Calculated properties

Ga3B3As4Sb2 (P3m1), -2.4% biaxial strain in the (0001) plane / GAM / volume 20.0 Å3/atom
Mo2Pt3 (P3m1), at 12 GPa / SCAN / density of electronic states g(E) within roughly 0.2 eV on either side of the Fermi level 0.786 states/eV per atom
C<sub>4</sub>H<sub>4</sub>GaI<sub>3</sub>N<sub>2</sub> (#2), ε<sub>biax</sub> = -2.4% in the (010) plane / r2SCAN+D4 / calculated E<sub>gap</sub> 2.47 eV
GaAlNBi (#156) / DFT-r2SCAN / calculated E<sub>gap</sub> 0.00 eV
Ga<sub>3</sub>AlSe<sub>2</sub>S<sub>2</sub> (#156) / r2SCAN+D3(BJ) / calculated smallest direct gap 2.031 eV
Ni3HgAlGa (Pmmm), +1% biaxial strain in the (001) plane / MACE-MPA-0 (machine-learned potential) / volume 13.5 Å3/atom
Cu3NbSe3Te (R3m) / PET-OMat-S+D3(BJ) (machine-learned potential) / lowest optical phonon frequency at Γ (imaginary shown as negative) 68.15 cm-1
IrRh<sub>6</sub>In (#123) / DFT-PBEsol (remark: doubtful: two programs disagree under PBEsol) / 589 nm extinction coefficient 5.516